Simulation summary

Compound & Symmetry & System & Theory & Result \\
\hline
Ag$_{4}$In$_{2}$Mg$_{5}$Zr & P4/mmm & spin-orbit: if heavy & r2SCAN & minimum eigenvalue of the electron-phonon resistivity tensor ρ$_{e}$-ph at 300 K 10.64 μΩ-cm; electrical resistivity anisotropy ratio (max/min) 2.19; phonon contribution to the resistivity at 77 K from Ziman's formula with the r2SCAN functional and any spin-orbit coupling (SOC) correction 2.48 μΩ-cm; d ln ρ$_{e}$-ph/dT at T = 300 K (r2SCAN, SOC-corrected where applicable) 0.352 % per K; Drude momentum relaxation time of electrons at 300 K in r2SCAN, with any spin-orbit coupling correction included 14.7 fs; plasma frequency (r2SCAN, with any SOC correction) 5.07 eV \\
LiRh$_{4}$Ru$_{7}$ & P-6m2 & spin-orbit: if heavy & r2SCAN & minimum eigenvalue of the electron-phonon resistivity tensor ρ$_{e}$-ph at 300 K 7.60 μΩ-cm; electrical resistivity anisotropy ratio (max/min) 9.03; Drude momentum relaxation time of electrons at 300 K in r2SCAN, with any spin-orbit coupling correction included 10.5 fs; plasma frequency (r2SCAN, with any SOC correction) 6.56 eV; r2SCAN resistivity of a square wire of width 8 nm at 300 K, including any spin-orbit correction 11.1 μΩ-cm \\
AlCZr$_{2}$ MAX phase & - & - & r2SCAN & minimum eigenvalue of the electron-phonon resistivity tensor ρ$_{e}$-ph at 300 K 17.35 μΩ-cm \\
BaC$_{6}$ & P6$_{3}$/mmc & - & r2SCAN & minimum eigenvalue of the electron-phonon resistivity tensor ρ$_{e}$-ph at 300 K 6.40 μΩ-cm; electrical resistivity anisotropy ratio (max/min) 4.16; r2SCAN electron-phonon resistivity at 77 K in the Ziman approximation 1.40 μΩ-cm; phonon-limited temperature coefficient of resistivity α (r2SCAN, 300 K) 0.439 % per K; Drude mean free time of electrons at 300 K from the r2SCAN functional 16.8 fs; ħω_p (r²SCAN) 5.83 eV \\